Calculated properties

r2SCAN with a full core hole gives an O atom (neighbours Ga at 1.91 Å (which has 5 O), Zn at 2.00 Å (4 O), In at 2.08 Å (5 O), Zn at 2.27 Å (5 O)) in amorphous In-Ga-Zn-O (In:Ga:Zn = 1:2:1) (defect-free, quenched sample 3, 1 eV broadening, energy scale calibrated to ZnO's measured peak) (remark: not checked against measurements; a learned potential made the glass) an O K-edge peak absorption cross section (single peak) of 1.30 Mb.
r2SCAN with half a core hole predicts that an O atom (neighbours Ga at 1.91 Å (which has 5 O), Zn at 1.98 Å (4 O), Zn at 2.06 Å (5 O), In at 2.08 Å (6 O); 3.38 Å from the defect) at an O vacancy (charge 0; the missing O was bonded to 2 In and 1 Zn; nearest metals In at 1.7 Å, Zn at 1.8 Å, In at 1.9 Å, In at 3.3 Å and Zn at 3.3 Å) in amorphous In-Ga-Zn-O (In:Ga:Zn = 3:1:1) (1 eV broadening, energy scale calibrated to ZnO's measured peak) (remark: not checked against measurements; a learned potential made the glass; it may ionize in a larger cell; includes a lasting rearrangement of the glass) has an O K-edge XANES peak height (absolute cross section, peak 1 of 2) of 1.18 Mb and a cross section at the 2nd of 2 maxima in the O K-edge NEXAFS of 1.24 Mb.
r2SCAN with half a core hole predicts that an O atom (neighbours Zn at 1.90 Å (which has 4 O), Ga at 1.95 Å (5 O), Zn at 1.98 Å (4 O), In at 2.32 Å (6 O)) in amorphous InGaZnO4 of low density (5.53 g/cm³) (defect-free, quenched sample 1, 1 eV broadening, energy scale calibrated to ZnO's measured peak) (remark: not checked against measurements; a learned potential made the glass) has an O K-edge XANES peak height (absolute cross section, peak 1 of 3) of 1.18 Mb, a cross section at the 2nd of 3 maxima in the O K-edge NEXAFS of 1.04 Mb and an O K-edge absorption cross section at the 3rd of 3 peaks of 0.52 Mb.
r2SCAN with half a core hole predicts that an O atom (neighbours Ga at 1.88 Å (which has 4 O), Zn at 1.94 Å (4 O), Zn at 2.14 Å (4 O), Zn at 2.20 Å (4 O)) in amorphous In-Ga-Zn oxide (In:Ga:Zn = 2:1:1) (defect-free, quenched sample 4, 1 eV broadening, energy scale calibrated to ZnO's measured peak) (remark: not checked against measurements; a learned potential made the glass) has an O K-edge XANES peak height (absolute cross section, peak 1 of 5) of 1.14 Mb, a cross section at the 2nd of 5 maxima in the O K-edge NEXAFS of 1.03 Mb, an O K-edge absorption cross section at the 3rd of 5 peaks of 0.90 Mb, an oxygen K-edge X-ray absorption cross section at peak 4 of 5 of 0.53 Mb and an oxygen K-edge X-ray absorption cross section at peak 5 of 5 of 0.49 Mb.
r2SCAN with a full core hole gives an O atom (neighbours Ga at 1.90 Å (which has 4 O), Zn at 1.97 Å (4 O), Zn at 2.00 Å (4 O), Zn at 2.13 Å (5 O)) in amorphous In-Ga-Zn-O (In:Ga:Zn = 2:1:2) (defect-free, quenched sample 3, 1 eV broadening, energy scale calibrated to ZnO's measured peak) (remark: not checked against measurements; a learned potential made the glass) an O K-edge XANES peak height (absolute cross section, peak 1 of 2) of 1.32 Mb and a cross section at the 2nd of 2 maxima in the O K-edge NEXAFS of 0.92 Mb.
r2SCAN with half a core hole gives an O atom (neighbours Ga at 1.87 Å (which has 4 O), Ga at 1.89 Å (4 O), Ga at 1.90 Å (5 O); 2.65 Å from the defect) at an O vacancy (charge 0; the missing O was bonded to 3 Ga; nearest metals Ga at 1.5 Å, Ga at 1.6 Å, Ga at 2.5 Å, Ga at 3.3 Å and Ga at 3.3 Å) in a-Ga2O3 (1 eV broadening, energy scale calibrated to ZnO's measured peak) (remark: not checked against measurements; a learned potential made the glass) an O K-edge XANES peak height (absolute cross section, peak 1 of 3) of 1.49 Mb, a cross section at the 2nd of 3 maxima in the O K-edge NEXAFS of 0.84 Mb and an O K-edge absorption cross section at the 3rd of 3 peaks of 0.90 Mb.
r2SCAN with a full core hole gives an O atom (neighbours Ga at 1.88 Å (which has 4 O), Zn at 1.90 Å (4 O), Zn at 1.95 Å (4 O), Zn at 2.10 Å (4 O)) in amorphous In-Ga-Zn-O (In:Ga:Zn = 3:1:2) (defect-free, quenched sample 4, 1 eV broadening, energy scale calibrated to ZnO's measured peak) (remark: not checked against measurements; a learned potential made the glass) an O K-edge XANES peak height (absolute cross section, peak 1 of 2) of 1.30 Mb and a cross section at the 2nd of 2 maxima in the O K-edge NEXAFS of 0.38 Mb.
r2SCAN with half a core hole gives an O atom (neighbours Zn at 1.91 Å (which has 3 O), Zn at 2.00 Å (4 O), Zn at 2.01 Å (4 O), In at 2.14 Å (5 O); 3.08 Å from the defect) at an O vacancy (charge +2; the missing O was bonded to 2 In and 2 Zn; nearest metals In at 2.2 Å, Zn at 2.5 Å, Zn at 2.5 Å, In at 2.7 Å and In at 3.2 Å) in amorphous In-Zn-O with In:Zn = 1:3 (1 eV broadening, energy scale calibrated to ZnO's measured peak) (remark: not checked against measurements; a learned potential made the glass) an O K-edge XANES peak height (absolute cross section, peak 1 of 3) of 1.07 Mb, a cross section at the 2nd of 3 maxima in the O K-edge NEXAFS of 0.71 Mb and an O K-edge absorption cross section at the 3rd of 3 peaks of 0.74 Mb.
LAK with a full core hole on r2SCAN geometries gives an O atom (neighbours Ga at 1.85 Å (which has 4 O), In at 2.09 Å (6 O), In at 2.11 Å (6 O)) in amorphous In-Ga-Zn oxide (In:Ga:Zn = 2:2:1) (defect-free, quenched sample 4, 1 eV broadening, energy scale calibrated to ZnO's measured peak) (remark: not checked against measurements; a learned potential made the glass) an O K-edge XANES peak height (absolute cross section, peak 1 of 4) of 1.05 Mb, a cross section at the 2nd of 4 maxima in the O K-edge NEXAFS of 0.85 Mb, an O K-edge absorption cross section at the 3rd of 4 peaks of 0.80 Mb and an oxygen K-edge X-ray absorption cross section at peak 4 of 4 of 0.35 Mb.
r2SCAN with a full core hole predicts that an O atom (neighbours Ga at 1.82 Å (which has 4 O), Ga at 1.87 Å (3 O), Zn at 2.04 Å (5 O); 3.13 Å from the defect) at an O vacancy (charge 0; the missing O was bonded to 1 Ga and 2 Zn; nearest metals Ga at 1.6 Å, Zn at 1.7 Å, Zn at 1.8 Å, In at 3.0 Å and Ga at 3.4 Å) in amorphous In-Ga-Zn-O (In:Ga:Zn = 5:1:3) (1 eV broadening, energy scale calibrated to ZnO's measured peak) (remark: not checked against measurements; a learned potential made the glass) has an O K-edge XANES peak height (absolute cross section, peak 1 of 2) of 1.34 Mb and a cross section at the 2nd of 2 maxima in the O K-edge NEXAFS of 0.52 Mb.
r2SCAN with half a core hole predicts that an O atom (of a hydroxyl; neighbours Zn at 2.02 Å (which has 5 O), Zn at 2.03 Å (4 O), In at 2.45 Å (6 O); H at 0.973 Å; 0.97 Å from the defect) at interstitial H (charge +1; as a hydroxyl; nearest metals Zn at 2.4 Å, In at 2.5 Å, Zn at 2.5 Å, In at 2.6 Å and In at 2.6 Å) in amorphous In-Ga-Zn oxide (In:Ga:Zn = 4:2:3) (1 eV broadening, energy scale calibrated to ZnO's measured peak) (remark: not checked against measurements; a learned potential made the glass) has an O K-edge XANES peak height (absolute cross section, peak 1 of 2) of 0.87 Mb and a cross section at the 2nd of 2 maxima in the O K-edge NEXAFS of 1.58 Mb.
r2SCAN with a full core hole predicts that an O atom (neighbours Zn at 1.94 Å (which has 4 O), In at 2.09 Å (5 O), In at 2.24 Å (6 O), Zn at 2.27 Å (4 O); 1.68 Å from the defect) at an O vacancy (charge +2; the missing O was bonded to 1 In and 3 Zn; nearest metals Zn at 1.9 Å, In at 2.1 Å, Zn at 2.2 Å, Zn at 3.1 Å and Zn at 3.2 Å) in amorphous In-Zn oxide (In:Zn = 1:1) (1 eV broadening, energy scale calibrated to ZnO's measured peak) (remark: not checked against measurements; a learned potential made the glass) has an O K-edge XANES peak height (absolute cross section, peak 1 of 3) of 1.01 Mb, a cross section at the 2nd of 3 maxima in the O K-edge NEXAFS of 0.68 Mb and an O K-edge absorption cross section at the 3rd of 3 peaks of 0.54 Mb.